DFT results

Calculations on CaCuAl3 in I4mm with DFT-r2SCAN yield an unscreened plasma energy of the conduction electrons of 5.99 eV, a lowest of the three principal unscreened plasma energies of 5.94 eV, a lowest plasmon energy ħω_pl of 13.31 eV, a percentage of solar radiation absorbed by an opaque slab of 38 %, a visible light transmittance of a 10 nm film of 22 % and a hyperbolic window width of 0.00 eV.
With DFT-r2SCAN, we obtain for HfRu6Al5 in Immm an unscreened plasma energy of the conduction electrons of 4.57 eV, a lowest of the three principal unscreened plasma energies of 3.98 eV, a lowest plasmon energy ħω_pl of 22.46 eV, a plasmonic figure of merit −ε′/ε″ at 633 nm of 0.02, a percentage of solar radiation absorbed by an opaque slab of 42 % and a visible light transmittance of a 10 nm film of 45 %.
Calculations on La2Rh2Cu in C2/c with DFT-r2SCAN yield an unscreened plasma energy of the conduction electrons of 2.86 eV, a lowest of the three principal unscreened plasma energies of 2.69 eV, a lowest plasmon energy ħω_pl of 10.80 eV, a percentage of solar radiation absorbed by an opaque slab of 45 %, a visible light transmittance of a 10 nm film of 21 % and a hyperbolic window width of 0.00 eV.
With DFT-r2SCAN, we obtain for Fe2RhPd3 in Cmmm, #65 an unscreened plasma energy of the conduction electrons of 5.27 eV, a lowest of the three principal unscreened plasma energies of 5.03 eV, a plasmonic figure of merit −ε′/ε″ at 633 nm of 0.31, a percentage of solar radiation absorbed by an opaque slab of 33 %, a visible light transmittance of a 10 nm film of 15 % and a hyperbolic window width of 0.00 eV.
Calculations on La2Pd4Zn5 in Fmmm, #69 with DFT-r2SCAN yield an unscreened plasma energy of the conduction electrons of 3.26 eV, a lowest of the three principal unscreened plasma energies of 2.93 eV, a lowest plasmon energy ħω_pl of 10.50 eV, a plasmonic figure of merit −ε′/ε″ at 633 nm of 0.44, a percentage of solar radiation absorbed by an opaque slab of 39 % and a visible light transmittance of a 10 nm film of 34 %.
With DFT-r2SCAN, we obtain for Mg4Rh2Cu in R-3m, #166 an unscreened plasma energy of the conduction electrons of 5.00 eV, a lowest of the three principal unscreened plasma energies of 4.59 eV, a lowest plasmon energy ħω_pl of 12.57 eV, a plasmonic figure of merit −ε′/ε″ at 633 nm of 0.68, a percentage of solar radiation absorbed by an opaque slab of 32 % and a visible light transmittance of a 10 nm film of 30 %.
With DFT-r2SCAN, we obtain for Sc2ZrInN in P4/mmm, #123 an unscreened plasma energy of the conduction electrons of 3.61 eV, a lowest of the three principal unscreened plasma energies of 3.44 eV, a lowest plasmon energy ħω_pl of 8.21 eV, a percentage of solar radiation absorbed by an opaque slab of 52 %, a visible light transmittance of a 10 nm film of 18 % and a hyperbolic window width of 0.00 eV.
With DFT-r2SCAN, we obtain for LuNiZn4 in P-6m2, #187 an unscreened plasma energy of the conduction electrons of 4.88 eV, a lowest of the three principal unscreened plasma energies of 4.51 eV, a lowest plasmon energy ħω_pl of 13.57 eV, a plasmonic figure of merit −ε′/ε″ at 633 nm of 0.13, a percentage of solar radiation absorbed by an opaque slab of 36 % and a visible light transmittance of a 10 nm film of 28 %.
With DFT-r2SCAN, we obtain for Pd5ZnAl2 in I4/mmm an unscreened plasma energy of the conduction electrons of 6.28 eV, a lowest of the three principal unscreened plasma energies of 5.71 eV, a plasmonic figure of merit −ε′/ε″ at 633 nm of 0.59, a percentage of solar radiation absorbed by an opaque slab of 34 %, a visible light transmittance of a 10 nm film of 32 % and a hyperbolic window width of 0.00 eV.
Calculations on Sc7Sn3N2 in I4/mmm, #139 with DFT-r2SCAN yield an unscreened plasma energy of the conduction electrons of 2.33 eV, a lowest of the three principal unscreened plasma energies of 1.47 eV, a lowest plasmon energy ħω_pl of 14.76 eV, a percentage of solar radiation absorbed by an opaque slab of 53 %, a visible light transmittance of a 10 nm film of 31 % and a hyperbolic window width of 0.00 eV.
Calculations on Ti2RhIn in P4/mmm, #123 with DFT-r2SCAN yield an unscreened plasma energy of the conduction electrons of 3.15 eV, a lowest of the three principal unscreened plasma energies of 2.57 eV, a lowest plasmon energy ħω_pl of 12.50 eV, a percentage of solar radiation absorbed by an opaque slab of 44 %, a visible light transmittance of a 10 nm film of 21 % and a hyperbolic window width of 0.00 eV.
Calculations on La5Ru2Pd in I4/mcm with DFT-r2SCAN yield an unscreened plasma energy of the conduction electrons of 2.52 eV, a lowest of the three principal unscreened plasma energies of 2.32 eV, a lowest plasmon energy ħω_pl of 10.76 eV, a plasmonic figure of merit −ε′/ε″ at 633 nm of 0.20, a percentage of solar radiation absorbed by an opaque slab of 38 % and a visible light transmittance of a 10 nm film of 19 %.